{"formula": "Sc4AgNi2Zn", "sg": "R-3m", "xc": "PET-OMat-S (machine-learned potential)", "C44 [GPa]": 26.27, "Hill-averaged Poisson ratio": 0.355, "longitudinal wave velocity of the polycrystalline aggregate [km s⁻¹]": 4.777, "S-wave velocity of the polycrystalline material [km s⁻¹]": 2.263, "θD from the mean sound velocity [K]": 291.1}
{"formula": "BeCu2GeSe4", "sg": "I-42m", "xc": "PET-OMAD-S (machine-learned potential)", "C44 [GPa]": 47.31, "Hill-averaged Poisson ratio": 0.294, "longitudinal wave velocity of the polycrystalline aggregate [km s⁻¹]": 4.593, "S-wave velocity of the polycrystalline material [km s⁻¹]": 2.480, "θD from the mean sound velocity [K]": 303.9}
{"formula": "Mg2Cu", "sg": "Fm-3m", "case": "with the lattice vectors of Mg2Ni", "xc": "r²SCAN", "C44 [GPa]": 8.55, "Hill-averaged Poisson ratio": 0.402, "longitudinal wave velocity of the polycrystalline aggregate [km s⁻¹]": 5.031, "S-wave velocity of the polycrystalline material [km s⁻¹]": 2.034, "θD from the mean sound velocity [K]": 258.0}
{"formula": "Co3Ru4Cu5", "sg": "P3m1", "xc": "SevenNet-0 (machine-learned potential)", "C44 [GPa]": 26.00, "Hill-averaged Poisson ratio": 0.413, "longitudinal wave velocity of the polycrystalline aggregate [km s⁻¹]": 4.588, "S-wave velocity of the polycrystalline material [km s⁻¹]": 1.770, "θD from the mean sound velocity [K]": 257.2}
{"formula": "NbCr6Mo", "sg": "P4/mmm", "xc": "SevenNet-l3i5 (machine-learned potential)", "C44 [GPa]": 43.37, "Hill-averaged Poisson ratio": 0.413, "longitudinal wave velocity of the polycrystalline aggregate [km s⁻¹]": 6.238, "S-wave velocity of the polycrystalline material [km s⁻¹]": 2.396, "θD from the mean sound velocity [K]": 344.7}
{"formula": "Zn4Mg3Se3Te4", "sg": "R3m", "xc": "PET-MAD-S 1.6 (machine-learned potential)", "C44 [GPa]": 16.49, "Hill-averaged Poisson ratio": 0.302, "longitudinal wave velocity of the polycrystalline aggregate [km s⁻¹]": 3.923, "S-wave velocity of the polycrystalline material [km s⁻¹]": 2.090, "θD from the mean sound velocity [K]": 229.3}
{"formula": "Xe", "sg": "Fm-3m", "case": "at 4 GPa", "xc": "HSE06+D3", "C44 [GPa]": 12.41, "Hill-averaged Poisson ratio": 0.323}
{"formula": "VTaMoIr", "sg": "F-43m", "xc": "GGA-PBEsol", "C44 [GPa]": 107.1, "Hill-averaged Poisson ratio": 0.318, "longitudinal wave velocity of the polycrystalline aggregate [km s⁻¹]": 5.389, "S-wave velocity of the polycrystalline material [km s⁻¹]": 2.784, "θD from the mean sound velocity [K]": 377.1}